trigonal Ga2SrSi2(11-20) surface (space group P-3m1), 8.4 Å film | PBEsol | work function Φ: 3.41 eV
Ca3Au2AgIn3 (space group P-62m), (10-10) surface, 6.8 Å film | r2SCAN | work function Φ: 3.05 eV
tetragonal Ni4Rh(110) surface (space group I4/m), 7.9 Å film | PBEsol | work function Φ: 4.57 eV
Mg2HfZn3 (space group P4/mmm), (101) surface, 12.0 Å film | r2SCAN+D3(BJ)-ATM+SOC | work function Φ: 4.03 eV
Sc3Ru2PdIn3 (space group P-62m), (10-10) surface, 6.6 Å film | MS-PBEl | work function Φ: 3.56 eV
SrMgAg (space group P4/nmm), (100) surface, 11.3 Å film | r2SCAN+SOC | work function Φ: 3.07 eV
trigonal Zr3Sc2N4(10-10) surface (space group P-3m1), 11.1 Å film | r2SCAN+D3(BJ)-ATM | work function Φ: 3.49 eV
trigonal In2La3Ge(10-10) surface (space group P-3m1), 4.7 Å film | r2SCAN | work function Φ: 3.21 eV
Mg2Sc6N (space group Fm-3m), (111) surface, 5.2 Å film | PBEsol | work function Φ: 3.88 eV
BaMg2AuAg (space group I4mm), (100) surface, 4.5 Å film | PBEsol | work function Φ: 2.97 eV
Sr2PdIn2, (001) film, about 11 Å thick (on the ordered crystal's own axes) | vdW-DF-cx | work function Φ: 3.22 eV
La2YNi2B2N3 (space group I4/mmm), (100) surface, 5.5 Å film | HISS | work function Φ: 2.62 eV
cubic ZnRhFeTa(110) surface (space group F-43m), 4.2 Å film | r2SCAN | work function Φ: 4.54 eV
monoclinic GaCuV2(010) surface (space group P2_1/m), 4.7 Å film | HSE06 | work function Φ: 3.91 eV
trigonal NbAlCN(11-20) surface (space group P3m1), 9.7 Å film | r2SCAN | work function Φ: 3.64 eV
orthorhombic MoTi3C3(001) surface (space group Cmcm), 6.4 Å film | HSE06 | work function Φ: 4.10 eV
Sr3Al2Sn2 (space group Immm), (100) surface, 8.9 Å film | HSE06 | work function Φ: 3.38 eV
hexagonal Al3PdMg3Ge2(10-10) surface (space group P-62m), 17.5 Å film | MS-PBEl | work function Φ: 3.79 eV
orthorhombic AlFe6Si5(001) surface (space group Immm), 11.7 Å film | LDA | work function Φ: 5.08 eV
MoPd5, (10-10) film, about 8 Å thick ({11-20} on the underlying hexagonal axes), with Ni for the outermost Pd | WC | work function Φ: 4.51 eV
orthorhombic SnGaAg2Sr(010) surface (space group Imm2), 4.5 Å film | PBEsol | work function Φ: 3.62 eV
monoclinic RhCu2Se4(001) surface (space group P2/m), 17.1 Å film | HSE06 | work function Φ: 5.41 eV
hexagonal ZnLi2Si(0001) surface (space group P6_3/mmc), 16.3 Å film | HSE06 (remark: doubtful) | work function Φ: 2.32 eV
rhombohedral potassium hexafluoroiridate(V) (space group R-3m), (11-20) facet, 7.6 Å film | PBEsol | work function Φ: 6.99 eV